Calculated properties

Compound  Symmetry  Case  Functional  Remark  Energy relative to its best terrace site [eV]
nickel monoaluminide (NiAl)  Pm3̄m  atomic H adsorbate on the (110)-oriented surface, unreconstructed vicinal (5 4 1̄) surface, steps along [11̄1], terrace width 10.5 Å, one H per 9.9 Å of step length, H at a step site, bound to 1 step-edge and 1 terrace Ni atoms  r2SCAN+rVV10 on rescaled PBEsol geometries  not checked against measurements  -0.04
aluminum (Al)  Fm3̄m  atomic O adsorbate on the (111)-oriented surface, stepped (332) slab, no reconstruction, step type: B (close-packed, triangular microfacet), terrace width: 13.1 Å, coverage: 1 O per 8.5 Å of step, site: fcc hollow at step, Al coordination: 2 edge + 1 terrace  RPBE on rescaled PBEsol geometries  not checked against measurements  0.02